crystal & space group & system & functional & remark & result \\
\hline
MnPd6Bi & P4/mmm & neutral Pd vacancy (next to 4 Bi and 8 Pd), 32-atom cell, from the pure elements & r2SCAN+rVV10 & doubtful: it includes the strain energy of another functional's geometry & formation energy 0.78 eV \\
Ta8Zn & I4/mmm & - & r2SCAN+SOC & - & density of states within about 0.2 eV of the Fermi level 0.881 states/eV per atom \\